Simulation summary

| Formula | Symmetry | Theory | Remark | Result |
|---|---|---|---|---|
| Fe2SbS3 | Pm | DFT-r2SCAN | - | maximum spin moment within an atomic sphere 1.47 Bohr magnetons |
| Sc2Mg2Ir4B | I4/mmm | DFT-r2SCAN | - | d_NN(Ir–B) 2.06 Å; d_NN(Mg–B) 2.26 Å; d_NN(Sc–Ir) 2.84 Å |
| La3RuRh | P2_1/c | DFT-r2SCAN | - | DOS(E_F) 0.53 per eV per atom |
| C16H26Cu2N4O12 | P-1 | DFT-HSE06 | - | calculated VBM–CBM gap 3.58 eV |
| Cu2InSeS2 | Cc | DFT-r2SCAN | - | elastic tensor component C11 114 GPa; elastic tensor component C12 56.6 GPa; elastic tensor component C13 52.6 GPa; elastic tensor component C22 114 GPa; elastic tensor component C23 50.6 GPa; elastic tensor component C33 119 GPa |
| ZrVMn | Amm2 | DFT-r2SCAN | - | plasma frequency ω_p 1.44 eV; root-mean-square Fermi velocity 1.17 ×10⁵ m/s; interconnect figure of merit ρλ 30.7 ×10⁻¹⁶ Ω m²; ħω_p,min 1.22 eV; highest plasma frequency ω_p in any direction 1.55 eV; figure of merit ρλ along the optimal transport axis 27.6 ×10⁻¹⁶ Ω m² |
| Y3Ga3Ge2 | Cmcm | DFT-r2SCAN | - | N_4d(E_F) of Y in states/(eV·Y atom) 0.66; N_4s(E_F) of Ga in states/(eV·Ga atom) 0.027; N_4p(E_F) of Ga in states/(eV·Ga atom) 0.23; N_4s(E_F) of Ge in states/(eV·Ge atom) 0.027; N_4p(E_F) of Ge in states/(eV·Ge atom) 0.12 |
| EuZn11 | I4_1/amd | DFT-r2SCAN | - | V_zz at the Eu nucleus -1.09 ×10²¹ V/m²; EFG asymmetry parameter η at the Eu site 0.00; Eu NQCC (absolute value) 23.8 MHz; max. NQR freq. (Eu) 7.15 MHz |
| Ca2Au4ZnSi3 | P-4m2 | DFT-r2SCAN | metallic, and in good metals electrons carry most of the heat | Pugh's ratio B/G 3.23; speed of sound (longitudinal) 4.00 km s⁻¹; shear sound velocity 1.87 km s⁻¹; mean sound velocity v_m 2.11 km s⁻¹; T_Debye 235 K; glass limit of κ_lat 0.60 W/m·K |
| K4AgNp3O12 | Im-3m | r²SCAN+U | - | Np 5f electron count per atom (filled states) 3.6; DOS-weighted average of E − E_F over occupied Np 5f states -1.94 eV; O 2p electron count per atom (filled states) 4.6; DOS-weighted average of E − E_F over occupied O 2p states -2.63 eV |
| Ti3Br7Cl | Cm | r²SCAN+U+rVV10 shifted to the HSE06 gap | - | calculated excess of the optical onset over the energy gap 0.03 eV; threshold energy for direct absorption of 10 per micrometer 1.26 eV; direct optical absorption coefficient α at λ = 589 nm 0.59 per μm; theoretical maximum power conversion efficiency of a 0.5 μm thick solar cell from direct absorption 27.6 % |
| NaCdScF6 | P4_2nm | DFT-r2SCAN | - | average Bader volume of Na 8.1 Å^3; average Bader volume of Cd 14.6 Å^3; average Bader volume of Sc 8.2 Å^3; average Bader volume of F 16.1 Å^3 |
| C9H18Cl2N6OS | P-1 | r²SCAN+rVV10 shifted to the HSE06 gap | - | refractive index extrapolated to infinite wavelength 1.80; ion-clamped dielectric constant 3.23; real part of the complex refractive index at 589 nm 1.88; zero-frequency electronic birefringence Δn(0) 0.504; optical anisotropy Δn (589 nm) 0.648; threshold energy for direct absorption of 1 per micrometer 3.43 eV |
| CaMoB4 | P6/mmm | DFT-r2SCAN | - | average Bader volume of Ca 11.7 Å^3; average Bader volume of Mo 11.8 Å^3; average Bader volume of B 9.2 Å^3 |
| GeOF2 | Pnna | r²SCAN+rVV10 | - | d_NN(Ge–F) 1.70 Å; d_NN(Ge–O) 1.75 Å |
| FeNi15Al4 | P4/mmm | DFT-r2SCAN | - | spontaneous magnetization 0.48 T; spin polarization at the Fermi level -54 % |
| MgAu6 | P4/mmm | DFT-r2SCAN | - | ρ × λ (worst axis) 14.2 ×10⁻¹⁶ Ω m² |
| MoNi14Pt | Amm2 | DFT-r2SCAN | - | calculated band gap in the presence of spin-orbit coupling 0.00 eV |
| TiNbSn | Cmcm | DFT-r2SCAN | - | calculated VBM–CBM gap 0.00 eV |
| Tl5BiS4 | C2/m | r²SCAN+rVV10 | - | hole effective mass along the b axis 0.41 m_e; hole effective mass m_h* at 3° from the (001) normal 0.44 m_e; m_h* (3° from a) 0.62 m_e |
| Mg4AuSn | R-3m | DFT-r2SCAN | - | Im ε_inter at ħω = 0.5 eV 36; Im ε_inter at ħω = 0.75 eV 65; Im ε_inter at ħω = 1 eV 31; Im ε_inter at ħω = 1.25 eV 16; Im ε_inter at ħω = 1.5 eV 11; Im ε_inter at ħω = 2 eV 6.6 |
| azurite (Cu3(CO3)2(OH)2) | - | DFT-HSE06 | - | calculated minimum direct band gap 3.98 eV |
| YZrNi8B2 | P6/mmm | DFT-r2SCAN | - | rigidity modulus 87.0 GPa; Young's modulus 226 GPa; Poisson coefficient 0.30; density 7.86 g/cm³; inverse volume compressibility 189 GPa; universal anisotropy index A^U 0.04 |
| Sc6AgGa2 | P4_2/mnm | DFT-r2SCAN | - | d_NN(Sc–Ag) 2.83 Å; d_NN(Sc–Ga) 2.90 Å |